A Bi dopant on a Nb site in fergusonite yttrium orthoniobate (1 in every 4 substituted) was studied in WC (remark: doubtful: it includes the strain energy of another functional's geometry), where its energy of substitution equals 7.86 eV. Within r²SCAN, a Cl dopant on a Te site (site 1 of 4) in monoclinic Cd5Hg3Se4Te4 (space group Pm) (1 in every 8 substituted) (remark: doubtful) is found to have an energy of substitution of -0.11 eV. Within vdW-DF2, Ga substituting for Hg (site 3 of 3) in CdHg3ZnS5 (space group Cm) (1 in 9) (remark: doubtful: it includes the strain energy of another functional's geometry) is found to have an energy of substitution of -1.66 eV. A Ta dopant on an Al site in B8 aluminium arsenide (1 in every 18 substituted) was studied in OFR2 (remark: doubtful: it includes the strain energy of another functional's geometry), where its energy of substitution equals 0.36 eV. A Zr dopant on a Sb site (next to 6 Se) in rhombohedral Sb2Se2Te (space group R3m) (1 in every 14 substituted) was studied in r²SCAN+rVV10+SOC, where its energy of substitution equals -3.02 eV. Within BLYP, a Sb dopant on a Pt site in monoclinic CsHPtF6 (space group C2) (1 in every 4 substituted) (remark: doubtful: it includes the strain energy of another functional's geometry) is found to have an energy of substitution of -1.81 eV. Within HSE06, a Ga dopant on a Zn site in tetragonal zinc indium selenide (ZnIn2Se4) (space group I41/amd) (1 in every 4 substituted) (remark: doubtful: it includes the strain energy of another functional's geometry) is found to have an energy of substitution of 0.98 eV. Within GAM, Sc substituting for Ca in CaWO4 (space group I41/a) (1 in 8) (remark: doubtful: it includes the strain energy of another functional's geometry) is found to have an energy of substitution of 2.09 eV.